Crystal & Space group & Method & Result \\
\hline
triclinic ordered Mg₀.₂₅Cd₀.₂₅Zn₀.₅O & P1, #1 & GGA-PBEsol & unit-cell parameter a 3.303 angstrom; b 5.737 angstrom; length of lattice vector c 5.753 angstrom; mass density 5.356 g/cm^3; nearest-neighbor distance averaged over all atoms 1.995 angstrom; avg. distance from Cd to its 4 NNs 2.174 angstrom \\
trigonal ordered Mg₀.₅Cd₀.₂₅Zn₀.₂₅O & P3m1, #156 & HSE06@PBE & computed largest energy gap near the Fermi level 2.122 eV; computed gap between the highest occupied and lowest unoccupied levels 2.122 eV \\